Simulation summary

DD-RSH-CAM run on ordered Mg0.125Zn0.875Se in No. 216, Pb-for-Mg substitution (Pb_Mg), an ordered alloy finished: nearest-neighbour Pb–Se distance, charge state +2 = 2.62 Å, Pb dopant offset from the lattice site at q = +2 = 0.03 Å, nearest-neighbour Pb–Se distance, charge state +1 = 2.73 Å, Pb dopant offset from the lattice site at q = +1 = 0.03 Å, nearest-neighbour Pb–Se distance, charge state 0 = 2.82 Å, Pb dopant offset from the lattice site at q = 0 = 0.25 Å